DFT results

vdW-DF2 predicts that a (101)-oriented tetragonal YNbO4 surface in No. 88 (film 14.0 angstroms in thickness) has an ionisation energy of 5.95 eV.

r2SCAN predicts that a (11-20) film of Y2PtAs2 (about 8 Å thick (on the ordered crystal's own axes), with Ni for the outermost Pt) has an ionisation energy of 3.65 eV.

PBEsol predicts that a (111)-oriented vacancy-ordered double perovskite Cs2HfBr6 surface in No. 225 (film 12.4 angstroms in thickness) has an ionisation energy of 6.25 eV.

HSE06 predicts that a nanosheet of TaGaOCl4 has an ionisation energy of 7.67 eV.

r2SCAN gives a (110)-oriented SrGeN2 surface in No. 122 (film 8.0 angstroms in thickness) an ionisation energy of 4.18 eV.

r2SCAN+D3(BJ) gives a sheet of Hf3S5Te in P31m (2 layers) (remark: doubtful) an ionisation energy of 6.10 eV.

r2SCAN gives the (11-20) surface of SrBiO3 in R-3 (12.2 Å film) an ionisation energy of 5.22 eV.

r2SCAN+D3(BJ)-ATM predicts that a (11-20)-oriented delafossite ScCuO2 surface in No. 166 (film 6.4 angstroms in thickness) has an ionisation energy of 4.29 eV.

TASK gives a (100) film of SrAl2Te4 (about 12 Å thick (on the ordered crystal's own axes)) an ionisation energy of 5.86 eV.

HSE12+SOC gives the (110) surface of BaSiF6 in Fm-3m (6.0 Å film) an ionisation energy of 9.94 eV.

r2SCAN+D3(BJ) gives a nanosheet of AsP in No. 156 (4 monolayers) (remark: doubtful: the smearing may have much effect on the result) an ionisation energy of 5.58 eV.

PBEsol predicts that a nanosheet of In2S2Se has an ionisation energy of 6.54 eV.

rVV10 gives a sheet of YInSe3 in R3m (1 layer) (remark: doubtful) an ionisation energy of 5.05 eV.

r2SCAN gives a (100) slab of Sr2CdAs2 (strontium cadmium arsenide) in No. 36 (film 4.4 angstroms in thickness) an ionisation energy of 3.22 eV.

MS-B86bl predicts that the (110) surface of CsKSiH6 in F-43m (5.7 Å film) has an ionisation energy of 4.16 eV.

r2SCAN+D3(BJ) gives a nanosheet of Pt3Se4Te2 in No. 8 (2 monolayers) (remark: doubtful) an ionisation energy of 4.38 eV.

LDA gives a thin film exposing the (100) face of KLiS (potassium lithium sulfide) (t ≈ 13 Å, outermost K atoms replaced with Cs) an ionisation energy of 3.43 eV.

r2SCAN+D3(BJ)-ATM gives the (010) surface of Sr2ScBiO6 in P21/c (8.7 Å film) an ionisation energy of 6.17 eV.

HSE06 predicts that a (111) film of Rb2ZrBr6 (about 12 Å thick (on the ordered crystal's own axes), with Tl for the outermost Rb) has an ionisation energy of 7.57 eV.

r2SCAN+D3(BJ)-ATM gives the (010) surface of Ag3AuS2 in Ibam (12.7 Å film) an ionisation energy of 5.09 eV.

r2SCAN+rVV10 gives a (10-10) slab of CsMnBr3 (cesium manganese bromide) in No. 194 (film 19.6 angstroms in thickness) (remark: not the ground state) an ionisation energy of 5.12 eV.

SOGGA predicts that a (001) slab of CsAlSe2 (cesium aluminum selenide) in No. 15 (film 11.1 angstroms in thickness) has an ionisation energy of 5.06 eV.

r2SCAN predicts that a (100)-oriented Ga2BAs3 surface in No. 119 (film 7.5 angstroms in thickness) has an ionisation energy of 4.79 eV.

PBEsol gives a (100) slab of InGa4Sb5 (indium gallium antimonide) in No. 44 (film 6.6 angstroms in thickness) an ionisation energy of 4.67 eV.